DFT results

compound, system, theory, remark, shortest adsorbate–surface F–Ti distance [Å], largest Δd(C-F) on adsorption [Å]
hexafluorobutadiene adsorbed on bare anatase TiO2(101), 0.86 intact molecules per nm², r2SCAN+rVV10, "at best metastable, as a reacted form is lower in r2SCAN+rVV10", 2.40, 0.033